Calculated properties

r2SCAN on r2SCAN+rVV10 geometries gives the reaction Si-O + HBr → Si-Br + H-O of one molecule with one Si-O bond in amorphous SiOₓ with x = 1.75 (modelled as Si40O70) (at one 1.63 Å bond picked as typical, with the attacked Si bonded to 3 O and 1 Si, and the leaving O to 2 Si at an angle of 147° to the bond) (remark: barely checked against measurements; the glass is a bond-switching model; probably about 0.2 eV too low, to judge by coupled cluster on molecules; the attacked bond doesn't fully break; a higher saddle may lie on the way) a reaction barrier measured from the free molecule and the empty glass of 1.89 eV and an E_TS − E(lowest state of the molecule beside the bond) of 0.74 eV. r2SCAN on r2SCAN+rVV10 geometries predicts that the reaction Si-N + HCl → Si-Cl + H-N of one molecule with one Si-N bond in Si4O5N2 glass (at one 1.75 Å bond picked for a low transition state, with the attacked Si bonded to 2 O and 2 N, and the leaving N to 3 Si at angles of 115° and 129° to the bond) (remark: barely checked against measurements; a learned potential made the glass; probably about 0.2 eV too low, to judge by coupled cluster on molecules; the attacked bond doesn't fully break) has a reaction barrier measured from the free molecule and the empty glass of 0.33 eV and an E_TS − E(lowest state of the molecule beside the bond) of 0.54 eV. r2SCAN on r2SCAN+rVV10 geometries predicts that the reaction Zn-O + H2 → Zn-H + H-O of one molecule with one Zn-O bond in InGaZnO4 glass (at one 2.05 Å bond picked as typical, with the attacked Zn bonded to 5 O, and the leaving O to 2 In and 2 Zn at angles of 94°, 101° and 118° to the bond) (remark: barely checked against measurements; a learned potential made the glass; probably about 0.2 eV too low, to judge by coupled cluster on molecules; the search is unsure in glasses with a metal; reducing the cations instead may be far more favourable) has a reaction barrier measured from the free molecule and the empty glass of 1.74 eV and an E_TS − E(lowest state of the molecule beside the bond) of 0.40 eV. r2SCAN+rVV10 gives the reaction Si-C + HCl → Si-Cl + H-C of one molecule with one Si-C bond in a-SiC:H with 42 at.% H (modeled as Si40C44H60) (at one 1.92 Å bond picked as typical, with the attacked Si bonded to 4 C, and the leaving C to 2 H and 2 Si at angles of 103°, 109° and 120° to the bond) (remark: barely checked against measurements; the glass is a bond-switching model; probably about 0.2 eV too low, to judge by coupled cluster on molecules) a reaction barrier measured from the free molecule and the empty glass of 2.81 eV and an E_TS − E(lowest state of the molecule beside the bond) of 0.43 eV.